Simulation summary

AlMn4SnTaW in R3m; r2SCAN meta-GGA; theoretical density: 9.91 g/cc; E_compound − E_competing phases: 107 meV/atom; cohesive energy (E_coh): 4.49 eV/atom; DOS at the Fermi level: 0.38 per eV per atom
BaS5SrY2 in Pnma; r2SCAN meta-GGA; theoretical density: 3.93 g/cc; E_compound − E_competing phases: 58 meV/atom; cohesive energy (E_coh): 5.41 eV/atom